## Ag1 Mg1 Zr2 (P4/mmm)
r2SCAN meta-GGA results
atomic volume: 21 Å^3/atom